First-principles data

Y₂CuIn in Fm3̄m | PET-OMAD-S (machine-learned potential) | lowest q = 0 optical phonon frequency ν_opt (minus sign if imaginary): 42.67 cm-1